First-principles data

1. amorphous In-Ga-Zn-O (In:Ga:Zn = 1:3:6), Ga atom (bonded to 4 O; 2.77 Å from the defect) at an O vacancy (charge +2; the missing O was bonded to 1 Ga and 3 Zn; nearest metals Zn at 1.9 Å, Zn at 2.4 Å, Ga at 2.8 Å, Zn at 3.0 Å and Zn at 3.1 Å): r²SCAN (remark: such values missed their lab check; a learned potential made the glass; the sign means little, as η is near 1) ⁷¹Ga QCC (C_Q) -10.5 MHz, quadrupolar asymmetry parameter ηQ 0.93
2. amorphous InGaZnO4 (cooled at 270 K/ps), Ga atom (bonded to 4 O; 3.81 Å from the defect) at interstitial H (charge -1; as H on metal; nearest metals Zn at 1.7 Å, In at 1.9 Å, Ga at 2.9 Å, In at 3.1 Å and Ga at 3.5 Å): r²SCAN (remark: such values missed their lab check; a learned potential made the glass; usually not the lowest form at this charge; includes a lasting rearrangement of the glass) ⁷¹Ga QCC (C_Q) -17.8 MHz, quadrupolar asymmetry parameter ηQ 0.48
3. a-InGaO (In:Ga = 1:1), Ga atom (bonded to 6 O; 3.22 Å from the defect) at an O vacancy (charge +2; the missing O was bonded to 1 In and 2 Ga; nearest metals Ga at 1.8 Å, In at 2.3 Å, Ga at 2.7 Å, Ga at 2.8 Å and In at 3.2 Å): HSE06 on r2SCAN geometries (remark: such values missed their lab check; a learned potential made the glass; includes a lasting rearrangement of the glass) ⁷¹Ga QCC (C_Q) -11.2 MHz
4. amorphous In-Ga-Zn-O (In:Ga:Zn = 1:3:2), Ga atom (bonded to 4 O; 3.30 Å from the defect) at an O vacancy holding one H (charge -1; as H on metal; the missing O was bonded to 3 Ga; nearest metals Ga at 1.4 Å, In at 2.1 Å, Zn at 2.4 Å, Ga at 3.3 Å and Ga at 3.4 Å): HSE06 on r2SCAN geometries (remark: such values missed their lab check; a learned potential made the glass; metals trap two of the electrons, and in HSE06 such forms are almost never as stable as charge +1) ⁷¹Ga QCC (C_Q) -14.2 MHz